Computed values

crystal & space group & functional & remark & energy of mixing from SrCaCo4Ga4 and SrCaCo4B4 in the F222 structure [meV/atom] \\
\hline
GaCo$_4$CaSrB$_3$ & C2, monoclinic & AM05 & doubtful: it includes the strain energy of another functional's geometry & 64.54 \\